Simulation summary

compound & space group & system & theory & remark & surface formation energy [J/m²] \\
\hline
tetragonal Co$_3$Ga$_2$V & P4/mmm, no. 123 & (110) facet, 7.6 Å film & AM05 & doubtful: it includes the strain energy of another functional's geometry & 2.26 \\
tetragonal IrLaSn$_3$ & I4mm, no. 107 & (100) facet, 7.1 Å film & HSE06 & doubtful: it includes the strain energy of another functional's geometry & 0.89 \\
orthorhombic In$_3$Pt$_2$Sr & Cmcm, no. 63 & (110) facet, 20.2 Å film & r2SCAN+SOC & doubtful: it includes the strain energy of another functional's geometry & 0.85 \\
cubic AlNiPdTi & F$\bar{4}$3m, no. 216 & (110) facet, 10.6 Å film & PBEsol & - & 1.80 \\
orthorhombic CoGe$_2$Y & Cmcm, no. 63 & (001) facet, 6.1 Å film & PBEsol & - & 1.35 \\
Li2O & P42/mnm & (110) surface, 9.1 Å film & SevenNet-0 (machine-learned potential) & - & 0.49 \\
hexagonal IrRh$_2$Sc$_3$Sn$_3$ & P$\bar{6}$2m, no. 189 & (10$\bar{1}$0) facet, 19.2 Å film & HSE06 & doubtful: it includes the strain energy of another functional's geometry & 1.49 \\
SrAu2SiSe4 & I222 & (100) surface, 9.8 Å film & SCAN+rVV10 & doubtful: it includes the strain energy of another functional's geometry & 0.58 \\
rhombohedral Al$_2$Mo$_3$Ti$_3$ & R32, no. 155 & (10$\bar{1}$0) facet, 10.2 Å film & TM & doubtful: it includes the strain energy of another functional's geometry & 2.59 \\
monoclinic CsSbSn & C2/m, no. 12 & (110) facet, 8.4 Å film & BLYP & doubtful: it includes the strain energy of another functional's geometry & 0.09 \\
FePt3Ni4 & Immm & (010) surface, 5.6 Å film & EAM (force field) & - & 2.45 \\
rhombohedral CSc$_3$ & R$\bar{3}$m, no. 166 & (11$\bar{2}$0) facet, 4.9 Å film & HISS & doubtful: it includes the strain energy of another functional's geometry & 1.65 \\
monoclinic Sc$_2$Se$_3$ & P2$_1$/m, no. 11 & (100) facet, 13.0 Å film & HSE06 & - & 0.64 \\
double perovskite Ca$_2$FeO$_6$Re & - & (010) facet, 5.5 Å film & r2SCAN & doubtful: it includes the strain energy of another functional's geometry & 1.19 \\
tetragonal AuC$_2$Cs & P4/mmm, no. 123 & (110) facet, 10.0 Å film & HSE06 & - & 0.12 \\
tetragonal BaP$_4$Pd$_2$ & I4/mmm, no. 139 & (100) facet, 6.8 Å film & PBEsol & - & 0.68 \\